| crystal | system | method | remark | result |
|---|---|---|---|---|
| amorphous InGaZnO4 (cooled at 270 K/ps) | O atom (bonded to 2 In and 1 Zn; 3.15 Å from the defect) at an O vacancy holding one H (charge -1; as H on metal; the missing O was bonded to 2 In and 1 Zn; nearest metals In at 1.9 Å, In at 2.0 Å, In at 2.6 Å, Ga at 3.2 Å and Ga at 3.3 Å) | LAK on r²SCAN geometries | such values missed their lab check; a learned potential made the glass; metals trap two of the electrons, and in HSE06 such forms are almost never as stable as charge +1; includes a lasting rearrangement of the glass | ¹⁷O NMR quadrupolar coupling parameter C_Q 3.77 MHz |
| a-InGaZnO (In:Ga:Zn = 1:1:2) | O atom (bonded to 1 Ga and 3 Zn at 1.84 to 2.15 Å), defect-free, quenched sample 3 | r²SCAN with semicore states | such values missed their lab check; a learned potential made the glass | ¹⁷O NMR quadrupolar coupling parameter C_Q -4.27 MHz |
| amorphous In-Zn-O with In:Zn = 5:1 | O atom (bonded to 1 In and 2 Zn; 3.09 Å from the defect) at an O vacancy holding one H (charge +1; as H on metal; the missing O was bonded to 1 In and 2 Zn; nearest metals In at 1.8 Å, Zn at 2.1 Å, Zn at 2.7 Å, In at 3.6 Å and In at 3.6 Å) | HSE06 on r²SCAN geometries | such values missed their lab check; a learned potential made the glass | ¹⁷O NMR quadrupolar coupling parameter C_Q 3.56 MHz |
| amorphous In-Ga-O with In:Ga = 3:1 | O atom (bonded to 2 In and 1 Ga; 3.45 Å from the defect) at an O vacancy (charge 0; the missing O was bonded to 2 In and 1 Ga; nearest metals Ga at 1.6 Å, In at 2.0 Å, In at 2.2 Å, Ga at 3.0 Å and In at 3.5 Å) | HSE06 on r²SCAN geometries | such values missed their lab check; a learned potential made the glass | ¹⁷O NMR quadrupolar coupling parameter C_Q 6.36 MHz |
| am-Ga$_2$O$_3$ | O atom (bonded to 3 Ga; 3.45 Å from the defect) at interstitial H (charge -1; as a hydroxyl; nearest metals Ga at 2.4 Å, Ga at 2.5 Å, Ga at 2.5 Å, Ga at 2.6 Å and Ga at 2.7 Å) | LAK on r²SCAN geometries | such values missed their lab check; a learned potential made the glass; metals trap two of the electrons, and in HSE06 such forms are almost never as stable as charge +1; includes a lasting rearrangement of the glass | ¹⁷O NMR quadrupolar coupling parameter C_Q -3.70 MHz |
| a-InGaZnO (In:Ga:Zn = 10:1:1) | O atom (bonded to 3 In; 2.94 Å from the defect) at an O vacancy (charge +2; the missing O was bonded to 3 In; nearest metals In at 2.3 Å, In at 2.5 Å, In at 3.0 Å, In at 3.2 Å and In at 3.5 Å) | LAK on r²SCAN geometries | such values missed their lab check; a learned potential made the glass | ¹⁷O NMR quadrupolar coupling parameter C_Q 4.83 MHz |
| a-InGaZnO (In:Ga:Zn = 2:1:1) | O atom (bonded to 3 In and 1 Zn at 2.05 to 2.29 Å), defect-free, quenched sample 3 | r²SCAN with semicore states | such values missed their lab check; a learned potential made the glass | ¹⁷O NMR quadrupolar coupling parameter C_Q -2.80 MHz |
| a-InGaZnO (In:Ga:Zn = 3:1:2) | O atom (bonded to 3 In and 1 Zn; 3.57 Å from the defect) at interstitial H (charge -1; as H on metal; nearest metals In at 1.8 Å, Ga at 2.2 Å, Zn at 2.3 Å, In at 3.1 Å and In at 3.3 Å) | LAK on r²SCAN geometries | such values missed their lab check; a learned potential made the glass; usually not the lowest form at this charge | ¹⁷O NMR quadrupolar coupling parameter C_Q 3.53 MHz |
| amorphous In-Ga-O with In:Ga = 1:1 | O atom (bonded to 3 In and 1 Ga; 3.26 Å from the defect) at interstitial H (charge -1; as H on metal; nearest metals Ga at 1.6 Å, In at 1.9 Å, Ga at 2.7 Å, In at 2.9 Å and Ga at 3.0 Å) | DFT-r2SCAN | such values missed their lab check; a learned potential made the glass; usually not the lowest form at this charge; the sign means little, as η is near 1 | ¹⁷O NMR quadrupolar coupling parameter C_Q -2.55 MHz; EFG tensor asymmetry 0.95 |
| a-InGaZnO (In:Ga:Zn = 1:3:6) | O atom (bonded to 1 In and 3 Zn; 3.42 Å from the defect) at an O vacancy (charge +2; the missing O was bonded to 1 Ga and 3 Zn; nearest metals Ga at 2.1 Å, Zn at 2.4 Å, Zn at 2.4 Å, Zn at 2.6 Å and Zn at 2.9 Å) | LAK on r²SCAN geometries | such values missed their lab check; a learned potential made the glass; includes a lasting rearrangement of the glass | ¹⁷O NMR quadrupolar coupling parameter C_Q -0.93 MHz |
| amorphous Ga-Zn-O with Ga:Zn = 5:1 | O atom (bonded to 2 Ga and 1 Zn; 3.28 Å from the defect) at an O vacancy holding one H (charge -1; as H on metal; the missing O was bonded to 2 Ga and 1 Zn; nearest metals Ga at 1.2 Å, Ga at 1.8 Å, Zn at 2.5 Å, Ga at 3.3 Å and Ga at 3.3 Å) | DFT-r2SCAN | such values missed their lab check; a learned potential made the glass; metals trap two of the electrons, and in HSE06 such forms are almost never as stable as charge +1 | ¹⁷O NMR quadrupolar coupling parameter C_Q 5.79 MHz; EFG tensor asymmetry 0.30 |
| amorphous In-Zn-O with In:Zn = 2:1 | O atom (bonded to 2 In and 1 Zn; 3.21 Å from the defect) at an O vacancy holding one H (charge +1; as H on metal; the missing O was bonded to 3 In and 1 Zn; nearest metals Zn at 1.8 Å, In at 2.1 Å, In at 2.3 Å, In at 2.6 Å and In at 3.4 Å) | HSE06 on r²SCAN geometries | such values missed their lab check; a learned potential made the glass | ¹⁷O NMR quadrupolar coupling parameter C_Q 3.02 MHz |
| a-InGaZnO (In:Ga:Zn = 1:1:4) | O atom (bonded to 2 Ga and 1 Zn; 2.91 Å from the defect) at an O vacancy (charge 0; the missing O was bonded to 1 Ga and 2 Zn; nearest metals Ga at 1.5 Å, Zn at 1.7 Å, Zn at 1.7 Å, Zn at 3.4 Å and Zn at 3.4 Å) | LAK on r²SCAN geometries | such values missed their lab check; a learned potential made the glass | ¹⁷O NMR quadrupolar coupling parameter C_Q 4.14 MHz |
| amorphous In-Ga-Zn oxide (In:Ga:Zn = 4:2:3) | O atom (bonded to 3 In and 1 Ga at 1.95 to 2.21 Å), defect-free, quenched sample 5 | DFT-r2SCAN | such values missed their lab check; a learned potential made the glass | ¹⁷O NMR quadrupolar coupling parameter C_Q -2.40 MHz; EFG tensor asymmetry 0.53 |